Mn5Si3-type Zr5Si3 in P63/mcm, Bi substituting for Zr (8-fold site), 1 in 20 by AM05 (remark: doubtful: it includes the strain energy of another functional's geometry) → substitution energy 3.09 eV
BaScCuSe3 in Cmcm, no. 63, Br_Se defect (4-fold site), 1 in 18 by rev-vdW-DF2 (remark: doubtful: it includes the strain energy of another functional's geometry) → substitution energy 0.47 eV
BaAg4As2 in P4_2/mnm, no. 136, Si_As defect, 1 in 8 by HSE06 → substitution energy 1.31 eV
Cu2GeS3 in Imm2, no. 44, Se_S defect (next to 3 Cu and 1 Ge), 1 in 15 by r2SCAN+SOC (remark: doubtful: it includes the strain energy of another functional's geometry) → substitution energy 0.37 eV
InAl4P3Sb2 in Cm, no. 8, As_P defect (site 3 of 3), 1 in 9 by HSE06 (remark: doubtful: it includes the strain energy of another functional's geometry) → substitution energy 0.08 eV
MgTaNi2 in P4/mmm, Nb substituting for Ta, 1 in 8 by MS-B86bl (remark: doubtful: it includes the strain energy of another functional's geometry) → substitution energy 0.19 eV
ordered Mg0.75Zn0.25Cu2 in Cm, no. 8, Ag_Cu defect (site 3 of 4), 1 in 24 by PET-OMat-S (machine-learned potential) → substitution energy 0.28 eV
six-layer hexagonal BaRuO3, Sr_Ba defect (site 1 of 2), 1 in 6 by PBEsol → substitution energy 0.17 eV
Sn2Si6C7Ge in Cm, no. 8, B_C defect (site 2 of 7), 1 in 14 by HSE06 (remark: doubtful: the cell isn't fully relaxed) → substitution energy -0.01 eV
W in Pm-3n, no. 223, Lu_W defect (12-fold site), 1 in 32 by PBEsol (remark: doubtful) → substitution energy 2.50 eV
MgC2 in P4_2/mnm, no. 136, In_Mg defect, 1 in 16 by r2SCAN+rVV10 (remark: doubtful: the cell's symmetry or starting geometry may have kept it from a lower structure) → substitution energy 3.05 eV
Sc3Bi2Se in C2/m, no. 12, Pb_Bi defect (site 2 of 3), 1 in 12 by r2SCAN-L (remark: doubtful: it includes the strain energy of another functional's geometry) → substitution energy 0.48 eV
L21 ScCu2Ga, W_Sc defect, 1 in 8 by PBEsol → substitution energy 2.63 eV
kotulskite (PdTe) in P63/mmc, Ru substituting for Pd, 1 in 16 by AM05 (remark: doubtful: it includes the strain energy of another functional's geometry) → substitution energy 0.90 eV
chalcopyrite-type ZnSnP2, Ag_Sn defect, 1 in 8 by rev-vdW-DF2 (remark: doubtful: it includes the strain energy of another functional's geometry) → substitution energy 2.13 eV
ordered Cd0.25Hg0.75Se in I-42m, no. 121, Cl_Se defect, 1 in 16 by PET-OMat-S (machine-learned potential) → substitution energy -0.82 eV
Sr2Rh3Sn in R-3m, no. 166, Bi_Sn defect, 1 in 4 by rev-vdW-DF2 (remark: doubtful: it includes the strain energy of another functional's geometry) → substitution energy 0.60 eV
Co3ZnC in R-3m, Ga substituting for Zn, 1 in 7 by r²SCAN (remark: doubtful: the cells may be in different spin or electronic states, so their differences needn't come from the stated change) → substitution energy -0.26 eV
Hf3Sn2S3Se7 in P3m1, no. 156, Cl_S defect (site 2 of 3), 1 in 9 by r2SCAN+D3(BJ)-ATM → substitution energy 0.16 eV
InAl2As3 in Cc, no. 9, Ga_In defect, 1 in 8 by LDA (remark: doubtful: it includes the strain energy of another functional's geometry) → substitution energy -0.13 eV
BaCoSO in P2_1/m, no. 11, As_S defect, 1 in 8 by r2SCAN+rVV10 → substitution energy 2.51 eV
Ta3AlC2 MAX phase, Bi replacing Al, 1 out of 8 by r2SCAN+SOC (remark: doubtful: it includes the strain energy of another functional's geometry) → substitution energy 2.91 eV
ordered Sr0.5Ca0.5Si2 in I-4m2, no. 119, Zr_Ca defect, 1 in 5 by PET-OMat-S (machine-learned potential) → substitution energy 0.95 eV
γ-InSe in R3m, Ni substituting for In (site 2 of 2), 1 in 14 by HSE06 (remark: doubtful: it includes the strain energy of another functional's geometry) → substitution energy 1.52 eV
PbCd3S4 in Cm, no. 8, Cl_S defect (next to 3 Cd), 1 in 16 by r²SCAN → substitution energy 0.38 eV
ordered MnP0.25As0.75 in Pm, no. 6, Fe_Mn defect (site 2 of 4), 1 in 16 by PBEsol → substitution energy 0.15 eV
BaCaCu2Si2 in P-3m1, Bi substituting for Si, 1 in 8 by MS-B86bl (remark: doubtful: it includes the strain energy of another functional's geometry) → substitution energy -0.61 eV
Pt3Bi2Se2 in I213, Sn substituting for Pt, 1 in 12 by PBEsol → substitution energy 1.11 eV
fcc Fe in Fm-3m, no. 225, Ge_Fe defect, 1 in 27 by BEEF-vdW → substitution energy -0.71 eV
SrLa2S2F4 in I4/mmm, no. 139, Ba_La defect, 1 in 10 by HSE06 (remark: doubtful: it includes the strain energy of another functional's geometry) → substitution energy 3.18 eV
wurtzite-kesterite Ag2ZnSiS4, As_S defect (site 2 of 4), 1 in 16 by PBEsol → substitution energy 1.96 eV
Ca4Au5Si3 in Cm, Sn substituting for Si (site 3 of 3), 1 in 9 by r2SCAN+D3(BJ) → substitution energy -0.06 eV